MoPtO4 (I41md) by r2SCAN meta-GGA -> formation energy -1.3 eV/atom
Ba3CdTa2O9 (P-3m1) by GAM -> calculated band gap 3.6 eV
ordered Cs0.75Rb0.25CaAs0.5Sb0.5 (I4mm) by DFT-LDA -> volume 37 Å³/atom
ordered In0.2Ga0.8P0.4Sb0.6 (R3m) by PET-MAD-S 1.6 (machine-learned potential) -> formation energy -0.3 eV/atom
VRu2Cd (Fm-3m), under 10 GPa by DFT (PBEsol) -> lowest optical phonon at the zone centre (negative if imaginary) 141.2 cm⁻¹
WNb (P21/m), using the TaNb cell parameters by HSEsol -> calculated band gap 0.0 eV
Mo3Pd (Pm-3n) by PET-OMat-S (machine-learned potential) -> lowest optical phonon at the zone centre (negative if imaginary) 102.6 cm⁻¹
BaCaAlAu2 (I-4m2) by HSE06 hybrid DFT -> density of states within about 0.2 eV of the Fermi level 0.501 states/eV per atom
2H-niobium disulphide, (0001) biaxial strain, ε = -2.4% by LDA (VWN)+SOC -> density of states within about 0.2 eV of the Fermi level 0.832 states/eV per atom
ordered Sc0.2In0.6Al0.2N (R3m), ε_[1-100] = +1%, uniaxial by HSE06 hybrid DFT -> volume 14 Å³/atom
Co2FeGa (P4/mmm) by r2SCAN meta-GGA -> net magnetic moment 1.3 μB/atom; vs measured: Co2FeGa (Fm-3m): saturation moment per atom = 1.29 μB (at 4.2 or 5 K)
KLuIn2Br6 (R3) by DFT (PBEsol) -> formation energy -1.4 eV/atom
La2YCu3O6 (C2/m) by DFT-LDA (remark: doubtful) -> hole mass (harmonic mean over directions) 1.674 m_e
Ge2SeS2 (Cc) by DFT (PBEsol) (remark: without LO-TO splitting) -> highest zone-center phonon frequency 401 cm-1
Mo3Ge (P4/mmm) by r2SCAN meta-GGA -> resistivity times mean free path, ρλ (in the basal plane) 6.873 10⁻¹⁶ Ω m², resistivity times mean free path, ρλ (along c) 6.701 10⁻¹⁶ Ω m²
ordered SrMgAg2Al1.5In0.5 (Cm) by r2SCAN+D4 -> density of states within about 0.4 eV of the Fermi level 0.372 states/eV per atom, energy of mixing from SrMgAg2In2 and SrMgAg2Al2 in the P-3m1 structure 2.939 meV/atom